- rutile-type silicon(IV) oxide, neutral O interstitial, 24-atom cell, O-rich: PBEsol+D3(BJ) (remark: doubtful: it includes the strain energy of another functional's geometry) E_form 5.31 eV
- rhombohedral ordered Mg₀.₅Zn₀.₅HfPt₂(10-10) (R-3m), 5.2 Å film: DFT-r2SCAN mean NN distance 2.581 Å, film thickness (nucleus to nucleus) 4.844 Å, smallest interatomic separation 2.492 Å
- tetragonal Hf₄MoPd₃(110) (P4/mmm), 4.6 Å film: DFT-r2SCAN surface energy 1.78 J m⁻²
- HfSe3, neutral Se vacancy (4-fold site) in a sheet, 32-atom cell, Hf-rich: r2SCAN+SOC (remark: doubtful: it includes the strain energy of another functional's geometry) E_form 1.26 eV
- rhombohedral KBS₂ (potassium metathioborate) (R-3c): PET-OMAD-S (machine-learned potential) E_form -0.88 eV per atom
- rhombohedral Tl₂Cr₂PbO₈ (R-3m), neutral Cr antisite on the Tl site, 26-atom cell: DFT-HSE06 calculated largest eigenvalue gap in the neighborhood of the Fermi level 0.998 eV, calculated ε(lowest unoccupied) − ε(highest occupied) 0.998 eV, total magnetic moment per cell 5 μ_B, maximum atom-resolved spin moment 2.323 μ_B
- tetragonal ordered LaNiGe₀.₅Si₀.₅ (P4mm), neutral Ge antisite on the Si site, 24-atom cell, from the pure elements: PET-OMat-S (machine-learned potential) E_form 0.01 eV
- tetragonal ordered Hf₀.₅Zr₀.₅O₂ (I4₁md), substitutional Sc impurity at the Hf site, 1 in 4: DFT-HSE06 (remark: doubtful: the cells may differ in a second way, such as a distortion that only some of them made, so their differences needn't come from the stated change) calculated largest eigenvalue gap in the neighborhood of the Fermi level 3.842 eV, calculated ε(lowest unoccupied) − ε(highest occupied) 1.521 eV, maximum atom-resolved spin moment 0.746 μ_B
- rhombohedral LaCo₁₂B₆ (R-3m), neutral H interstitial, 38-atom cell: DFT-PBEsol maximum change in position of a host atom 0.111 Å
- monoclinic PtSeTe (C2/m), substitutional S impurity at the Se site (site 2 of 2), 1 in 12: HSE06+D3(BJ) near-Fermi-level density of states (DOS, window half-width ≈ 0.4 eV) 0.241 states/eV per atom
- trigonal YGaGe(11-20) (P3m1), 4.1 Å film: SevenNet-l3i5 (machine-learned potential) surface energy 0.85 J m⁻²
- tetragonal Ti₂NiZn₅ (I4/mmm): DFT-r2SCAN cell length a 3.862 Å, c 14.86 Å
- trigonal Zr₃TiVGe₃ (P-31m), substitutional Sb impurity at the Ge site, 1 in 12: DFT-HSE06 near-Fermi-level density of states (DOS, window half-width ≈ 0.4 eV) 0.382 states/eV per atom
- orthorhombic Pd₄Ag(001) (Immm), 6.9 Å film: EAM (force field) surface energy 1.90 J m⁻²
- triclinic RhBi₂ (P-1), neutral Rh vacancy (site 2 of 2), 24-atom cell, Bi-rich: DFT-HSE06 (remark: doubtful: it includes the strain energy of another functional's geometry) E_form 0.64 eV
- HgGaTeI, neutral Ga antisite on the Te site in a sheet, 36-atom cell: DFT-HSE06 calculated largest eigenvalue gap in the neighborhood of the Fermi level 1.234 eV, total magnetic moment per cell 1 μ_B, maximum atom-resolved spin moment 0.134 μ_B
- tetragonal Nb₂VPd₉ (P4/mmm), neutral vanadium antisite on the Nb site, 24-atom cell, from the pure elements: DFT-r2SCAN (remark: doubtful: the run may have ended in a false, metastable or unconverged electronic or spin state) E_form 0.18 eV
- triclinic TiHfTaSe₆ (P1), neutral Se vacancy (next to 2 Hf and 1 Ta), 36-atom cell, from the pure elements: HSE06+D3(BJ) (remark: doubtful: it includes the strain energy of another functional's geometry) E_form 3.26 eV
- Rb2RhF6 (P-3m1), (11-20) surface, 11.8 Å film: DFT-r2SCAN (remark: doubtful: the gap is so narrow that the bands may be crossed or inverted) calculated band gap 0.11 eV
- triclinic NiPtSe₄ (P1): DFT-r2SCAN near-Fermi-level density of states (DOS, window half-width ≈ 0.4 eV) 0.371 states/eV per atom
- orthorhombic LaPS (Pnma), substitutional Si impurity at the P site, 1 in 8: DFT-PBEsol (remark: doubtful) total magnetic moment per cell 0.250 μ_B, maximum atom-resolved spin moment 0.044 μ_B
- rhombohedral Hf₂AlN (R-3m), neutral Al interstitial, 28-atom cell: HISS near-Fermi-level density of states (DOS, window half-width ≈ 0.4 eV) 0.341 states/eV per atom
- Sr2ScBiO6 (R-3), (11-20) surface, 11.6 Å film: vdW-DF electron affinity 4.37 eV
- monoclinic YAu₃Ga₂(110) (C2/m), 8.5 Å film: DFT-PBEsol surface energy 1.20 J m⁻²
- MnRuSe2 (P-4m2), sheet, 4 layers: DFT (LDA) magnetic moment 0.51 Bohr magnetons per atom
- TlCu3S2 (C2/m), (100) surface, 13.3 Å film: DFT-HSE06 (remark: doubtful: it includes the strain energy of another functional's geometry) surface energy 0.44 J m⁻²
- monoclinic IrCo₇Ni₂(100) (C2/m), 18.7 Å film: DFT-PBEsol near-Fermi-level density of states (DOS, window half-width ≈ 0.2 eV) 1.268 states/eV per atom, spin polarization around the Fermi energy -56.97 %, maximum atom-resolved spin moment 1.895 μ_B
- tetragonal Sr₈Sb₅Te (I-4): DFT-r2SCAN near-Fermi-level density of states (DOS, window half-width ≈ 0.4 eV) 0.562 states/eV per atom
- rhombohedral V₃Ru₃Ga₂(11-20) (R3m), 8.4 Å film: DFT-r2SCAN calculated band gap 0.00 eV
- tetragonal HfGeO₄ (hafnium germanate) (P-42₁m), (100)-oriented surface, 4.6 Å film: rSCAN calculated lowest direct band-gap energy E_dir 3.436 eV
- tetragonal Rh₂PtAl (I-4m2): DFT-r2SCAN near-Fermi-level density of states (DOS, window half-width ≈ 0.4 eV) 0.968 states/eV per atom
- hexagonal CoMoAs₂(10-10) (P6₃/mmc), 11.8 Å film: r2SCAN+rVV10 near-Fermi-level density of states (DOS, window half-width ≈ 0.2 eV) 0.696 states/eV per atom